DFT results

crystal, space group, case, method, remark, result
GaSb, "F-43m, cubic", "in compression along [110], other stresses relaxed", HSE06 on r2SCAN geometries, "not checked against measurements; a rough estimate, from a coarse k-mesh", theoretical compressive strength estimated at the r2SCAN peak-stress strain 16.4 GPa
Rh, Fm-3m, "in compression along [110], other stresses relaxed", RPBE, not checked against measurements; in r2SCAN an instability sets in before the peak, theoretical compressive strength at the first true-stress peak 113.3 GPa; engineering compression strain ε_peak corresponding to the peak stress 17.5 %
AlAs, "F-43m, cubic", "in compression along [100], other stresses relaxed", DFT-PBEsol, not checked against measurements, theoretical compressive strength at the first true-stress peak 6.98 GPa; engineering compression strain ε_peak corresponding to the peak stress 20 %
BAs, "F-43m, cubic", "in compression along [110], other stresses relaxed", DFT-PBEsol, not checked against measurements, theoretical compressive strength at the first true-stress peak 68.9 GPa; engineering compression strain ε_peak corresponding to the peak stress 18 %